| formula | symmetry | system | theory | remark | result | lab value |
|---|---|---|---|---|---|---|
| Y4C7 | P21/c | H at an interstitial site | a hydrogen-like model (on r2SCAN's band mass) | a hydrogen-like estimate | donor level below the CBM 0.00 eV; deepest defect energy level (above the VBM or below the CBM, whichever is closer) 0.00 eV | - |
| NaBiSe2 | R-3m | neutral vacancy on the Se sublattice, Se-rich | r2SCAN+rVV10 | - | ΔEf 2.39 eV | - |
| arsenopyrite-type RuSbTe | P21/c | - | r2SCAN+rVV10 | - | magnetization M 0.00 Bohr magnetons per atom | - |
| Nb2W3Mo2(10-10) surface | R-3m | - | DFT-r2SCAN | - | surface energy 3.33 J/m^2 | - |
| akimotoite (MgSiO3) | R-3 | - | DFT-r2SCAN | - | enthalpy of formation -2.96 eV/atom | formation enthalpy -1486.6 kJ/mol (ilmenite, 298 K) |
| SrPt2Bi2 | P21/m | - | DFT-r2SCAN | - | B0 81 GPa | - |
| Ba4Ge2Te5Se3 | P1 | - | r2SCAN+rVV10 | - | magnetization M 0.00 Bohr magnetons per atom | - |
| AgCuZnSiTe4(102) surface | I-4 | - | r2SCAN+rVV10 | a learned potential puts a cut that couldn't be used 0.06 J/m² lower | IE (semilocal DFT) 4.95 eV; electron affinity Eea calculated with a semilocal XC functional 3.71 eV | - |